{"formula": "amorphous indium gallium zinc oxide with an atomic ratio of In:Ga:Zn = 10:1:1", "case": "O atom (bonded to 4 In; 2.84 Å from the defect) at interstitial H (charge -1; as a hydroxyl; nearest metals In at 2.6 Å, In at 2.6 Å, In at 2.8 Å, In at 2.9 Å and Zn at 2.9 Å)", "xc": "LAK on r²SCAN geometries", "remark": "such values missed their lab check; a learned potential made the glass; metals trap two of the electrons, and in HSE06 such forms are almost never as stable as charge +1; includes a lasting rearrangement of the glass", "¹⁷O quadrupolar coupling constant C_Q [MHz]": 2.07}
{"formula": "a shorted capacitor of polar (Pca21) ZrO2 (111) between Ru(0001) electrodes", "case": "10 cation planes thick, hcp Ru strained to fit the film, abrupt single-domain model, polarization counted from cubic fluorite", "xc": "TASK on r²SCAN+rVV10 geometries", "remark": "not checked against measurements", "E_⊥ in the film (normal to the film plane, negative if opposing P) [MV/cm]": 1.0}
{"formula": "4H-SiC (0001) bearing a single OH on each uppermost Si atom", "case": "ordered monolayer of the silanetriol C6H3F5O3Si (O-H* + R-Si(OH)3 → O-Si(OH)2R* + H2O, R = pentafluorophenyl), 2-molecule cell, 3.49 molecules/nm²", "xc": "r²SCAN+rVV10 on rev-vdW-DF2 geometries", "remark": "not checked against measurements; on the hexagonally stacked one of this polytype's two terraces; the silanes aren't cross-linked", "reaction energy per molecule relative to the uncoated surface and gas-phase molecules (negative = favorable) [eV]": -0.51}
{"formula": "gaseous Co(CO)2(NO)(NMe3)", "case": "name: dicarbonyl(nitrosyl)(trimethylamine)cobalt", "xc": "ωB97M-V without VV10//ωB97X-D3(BJ)", "remark": "spin-contaminated", "net dipole moment [D]": 4.98}